Simulation summary

cuprite (red copper oxide), substitutional nitrogen on the oxygen site, defect charge -1, local symmetry Td; r2SCAN; ⟨d(N–Cu)⟩ over 4 Cu neighbors of the defect N 1.806 Å; net spin magnetic moment 0 Bohr magnetons